First-principles data

[DD-PBE0 on HSE06 geometries] wurtzite gallium nitride, nitrogen self-interstitial adjacent to aluminum substituting for gallium, charge +2, spin 1/2, about C1 symmetry, nucleus: Ga with 4 N at 1.94 to 1.96 Å, 3.95 Å from the atom with the most spin: CQ(⁶⁹Ga) = 6.21 MHz, spin-up minus spin-down electron count in the atom's Voronoi cell = 0.000 electrons